Simulation summary

With DFT (r2SCAN), we obtain for an O atom (bonded to 1 In and 3 Zn; 3.52 Å from the defect) at an O vacancy holding one H (charge +1; as H on metal; the missing O was bonded to 1 Ga and 2 Zn; nearest metals Zn at 2.1 Å, Ga at 2.2 Å, Zn at 2.5 Å, Zn at 3.3 Å and Ga at 3.8 Å) in amorphous InGaZnO4 with a low mass density of 5.53 g cm⁻³ (remark: not checked against measurements; a learned potential made the glass; includes a lasting rearrangement of the glass; without the cell's charged background, about 0.2 eV higher per unit of positive charge; with the core hole its sign may differ) a ΔEB(O 1s, initial state) with respect to the pristine-film O average of 0.20 eV and an O 1s binding energy shift in the initial-state approximation, relative to the same atom without the defect of 0.08 eV.
Calculations on a Ga atom (bonded to 4 O at 1.77 to 1.90 Å) in amorphous phase of In-Ga-Zn-O with 1:3:6 cation stoichiometry (defect-free quenched configuration #4) with r²SCAN with semicore states (remark: such values missed their lab check; a learned potential made the glass) yield a ⁷¹Ga NMR quadrupolar coupling parameter C_Q of -16.8 MHz.
With r²SCAN+rVV10//rev-vdW-DF2, we obtain for the elementary step RhO(CH2CHCH2)* + * → Rh(CH2CHCH2)* + O* on Rh(211) (remark: this method puts whole depositions too far uphill; the slab's lower magnetic state isn't used) a reaction energy for separately adsorbed reactants and products of -0.03 eV.
With HSE06 ΔSCF on r²SCAN+rVV10 geometries, we obtain for a C atom (bonded to H and 2 N; C-N 1.32 to 1.36 Å) of gaseous 1,2,4-triazole (isolated molecule) a C 1s BE (vs. E_vac, one-point calibration to experiment) of 292.21 eV and a C 1s binding energy shift relative to C bonded to 4 H in gas-phase CH4 of 1.37 eV.
Calculations on gaseous TiHBr3 with PBE0-D3(BJ) yield a μ of 0.32 D, a highest occupied molecular orbital (HOMO) energy of -8.80 eV, a calculated H-L gap of 5.40 eV, a zero-point vibrational correction of 24.6 kJ mol⁻¹, a S°_298 of 365 J/(mol K) and a harmonic IR peak position of the most intense band of 518 cm⁻¹.
Calculations on vanadium on Zr's site in free-standing monolayer 1T-ZrSe2 with rev-vdW-DF2 (remark: depends on the cell's size; a lower bound, as the guest's own compounds aren't counted; not checked against measurements) yield an E_f (q = 0, Zr-rich, μ_V = μ(bcc V)) of 2.65 eV and an E_f (q = 0, Se-rich, μ_V = μ(bcc V)) of -1.25 eV.
With DFT (LDA), we obtain for HfO2 with the monoclinic P21/c crystal structure (epitaxial constraint: polar phase (101), biaxial strain +3%, orientation chosen by lowest energy for this phase) (remark: not checked against measurements) a smallest of the three pseudocubic lattice parameters of 4.944 Å, an intermediate axis length of the pseudocubic unit cell of 5.063 Å and a longest pseudocubic lattice constant of 5.127 Å.
With ωB97M-V/SMD//B3LYP-D4, we obtain for the aqueous Si-Si bond oxidation reaction Si(OH)3-SiH3 + Cl2 (cluster model of silicon) (oxidation in a single elementary step, 1 molar etchant, 3 more waters included explicitly) (remark: this method missed its lab check; the change with temperature is unreliable) a Gibbs free energy of activation ΔG‡ at 80 °C for the greatest climb from the reactants or any previously reached minimum of 95.6 kJ mol⁻¹ and a log₁₀(k_TST/s⁻¹) per bond (80 °C, [etchant] = 1 M) of -1.3.
Calculations on the reaction TaOF(g) + e⁻ → TaF⁺(g) + O⁻(g) + e⁻ with CCSD(T)//ωB97X-D3(BJ) (remark: not checked against measurements) yield a thermochemical threshold at 0 K of 14.15 eV.
With scalar-relativistic r²SCAN, we obtain for an isolated neutral F–Bi atom pair (lowest state found, impact parameter b = 0, vs. Ecm) (remark: not checked against measurements) a distance of closest approach at 300 eV of 0.750 Å, a distance of closest approach at 1000 eV of 0.527 Å and a distance of closest approach at 3000 eV of 0.3574 Å.
Calculations on anatase-type TiO2 with Ti-site co-doping by 1 La and 1 P per 8 formula units (lowest-energy configuration found, zero stress, space group P1, axes of the ideal anatase cell with a ≤ b) with r²SCAN+rVV10 (remark: this method missed its lab check; the anatase cell is probably only metastable; the anatase cell is partly reconstructed) yield a soft-mode frequency (E ∥ a) of 80 cm⁻¹, a soft-mode wavenumber along b of 221 cm⁻¹, a c-axis soft-mode frequency of 221 cm⁻¹, a fractional soft-mode contribution to ε_ion along a of 0.12, a ratio of the soft-mode dielectric strength to the ionic permittivity along b of 0.16 and a soft-mode share of the c-axis lattice permittivity of 0.10.
With HSE06 on r²SCAN+rVV10 geometries, we obtain for GaN (wurtzite), Mg content 16.7% and Ti content 16.7% of cation sites (cell relaxed to zero stress, single Ga32Mg8Ti8N48 SQS, all units switched together via the layered hexagonal phase) (remark: not checked against measurements) a ferroelectric switching barrier of 259.6 meV per formula unit.